{"compound": "VTi3C2Ge2", "space_group": "P3m1", "method": "GGA-PBEsol", "remark": "doubtful", "electron-phonon interaction constant lambda": 0.438}
{"compound": "HfNbN", "space_group": "Pmn21", "method": "r²SCAN", "volume [A^3/atom]": 14.3}
{"compound": "BiPtLaO6", "space_group": "P312", "method": "r2SCAN+rVV10", "heat of formation [eV atom⁻¹]": -1.73}
{"compound": "MgV2Br6", "space_group": "C2/m", "method": "r2SCAN+D3(BJ)", "remark": "not the ground state", "magnetic moment per atom [μ_B/atom]": 0.67}
{"compound": "HfSc3Sb2C2", "space_group": "P3m1", "method": "LDA", "mean density of states in a window of roughly ±0.2 eV centred on EF [states/eV per atom]": 0.450}
{"compound": "In4PAsSb2", "space_group": "Pmm2", "system": "1.5 GPa", "method": "HSE", "volume [A^3/atom]": 30.1}
{"compound": "ScInAl2N4", "space_group": "R-3m", "method": "GGA-PBEsol", "static dielectric constant ε0": 29.0}
{"compound": "ZnTe", "space_group": "P6422", "system": "-1.6% uniaxial strain along [1-100]", "method": "GGA-PBEsol", "energy difference ΔE with respect to the unstrained lattice [meV atom⁻¹]": 1.671, "axial stress under uniaxial loading (tensile positive) [GPa]": -1.108}
{"compound": "BiBa2K2Sb", "space_group": "P-4m2", "method": "HSE", "remark": "without LO-TO splitting", "ω_max(Γ) [1/cm]": 128}
{"compound": "Al2InP2As", "space_group": "I-4m2", "method": "r²SCAN", "theoretical min. direct gap [eV]": 2.122}
{"compound": "Ni7Co", "space_group": "Cmmm", "method": "MACE-MPA-0 (machine-learned potential)", "Debye temperature derived from elastic moduli [K]": 505.5}
{"compound": "AlIn3Sb3As", "space_group": "Cm", "system": "uniaxial strain ε = -1.5% along [100]", "method": "r²SCAN", "volume [A^3/atom]": 31.6}
{"compound": "NiWTi2", "space_group": "P4/mmm", "method": "HSEsol", "theoretical energy band gap [eV]": 0.00}
{"compound": "InB3Sb2As2", "space_group": "Amm2", "system": "(001) in-plane biaxial strain of -1.5%", "method": "PBEsol+D3(BJ)", "mean density of states in a window of roughly ±0.2 eV centred on EF [states/eV per atom]": 0.191}
{"compound": "PdTi5", "space_group": "Cmmm", "system": "uniaxial strain ε = +3% along [100]", "method": "r²SCAN", "a-axis lattice constant [Å]": 4.542, "cell parameter along the b axis [Å]": 13.87, "c [Å]": 3.156, "theoretical density [g/cm3]": 5.778, "mean nearest-neighbour distance [Å]": 2.735, "smallest first-neighbour distance of palladium [Å]": 2.696}
{"compound": "SnGe3C2", "space_group": "P3m1", "system": "(0001) in-plane biaxial strain of -0.8%", "method": "PET-OMAD-S (machine-learned potential)", "lowest zone-centre optic mode frequency (negative when imaginary) [1/cm]": 76.64}